DFT results

With r2SCAN meta-GGA, we obtain for a (110) slab of NpCu4Al8 [I4/mmm] (terminated by half a plane of Cu over 2 Al) a vacuum work function of 4.19 eV. With HSE06 hybrid DFT, we obtain for Mn migration by the interstitial mechanism in In2O3 [Ia-3] (bixbyite, charge +2, unpaired electrons: 5) a migration barrier for 3D percolation of 0.78 eV.